Pd3Rh2 [R-3m], (10-11) surface plane, 9.4 Å slab / r2SCAN+D3(BJ) / density of electronic states g(E) within roughly 0.2 eV on either side of the Fermi level 1.545 states/eV per atom
CrW3V4 [P4/mmm] / r2SCAN+rVV10 / density of electronic states g(E) within roughly 0.2 eV on either side of the Fermi level 0.864 states/eV per atom
Sc4Pd2Al [R-3m] / HSE06 / density of electronic states g(E) within roughly 0.2 eV on either side of the Fermi level 0.571 states/eV per atom
InNi2Zr2 [Cmmm], (110) surface plane, 11.3 Å slab / PBEsol / density of electronic states g(E) within roughly 0.2 eV on either side of the Fermi level 0.837 states/eV per atom
Sc4IrNi2 [R-3m], (0001) surface, 7.2 Å film / HSE06 / density of electronic states g(E) within roughly 0.2 eV on either side of the Fermi level 0.557 states/eV per atom
MoW4Ta [P2_1/m], (001) surface plane, 15.5 Å slab / HSE06 / density of electronic states g(E) within roughly 0.2 eV on either side of the Fermi level 0.367 states/eV per atom
BiFr3 [Fm-3m], (110) surface plane, 9.9 Å slab / r2SCAN (remark: doubtful) / density of electronic states g(E) within roughly 0.2 eV on either side of the Fermi level 0.725 states/eV per atom
Sn2RuLa5, (010) surface slab, around 12 Å in thickness, indices relative to the ordered structure's axes, outermost La exchanged for Lu / SG4 / density of electronic states g(E) within roughly 0.2 eV on either side of the Fermi level 0.983 states/eV per atom
Ti5O2, (001) surface slab, slab thickness of about 8 Å / rev-vdW-DF2 / density of electronic states g(E) within roughly 0.2 eV on either side of the Fermi level 0.869 states/eV per atom
Y5Pd4In [P4/mmm], (101) surface, 13.7 Å film / rev-vdW-DF2 / density of electronic states g(E) within roughly 0.2 eV on either side of the Fermi level 0.616 states/eV per atom
SnGaZr4C2 [P-6m2], (11-20) surface plane, 6.6 Å slab / HSE12s / density of electronic states g(E) within roughly 0.2 eV on either side of the Fermi level 0.571 states/eV per atom
TiWTa2C4 [I-4m2], (100) surface plane, 8.8 Å slab / PBEsol (remark: doubtful) / density of electronic states g(E) within roughly 0.2 eV on either side of the Fermi level 0.406 states/eV per atom